Zn vacancy with added 2 H near the interface of amorphous Al2O3 on ZnO(11-20), d_int = 2.3 Å (in ZnO, from interface #1) / TASK (remark: one site in one model; one charge is only metastable; the same calculation in HSE06 missed its lab check) / transition level above valence band of ZnO (+2/+1): -0.02 eV / transition level above valence band of ZnO (+2/0): -0.30 eV / transition level above valence band of ZnO (+1/0): -0.57 eV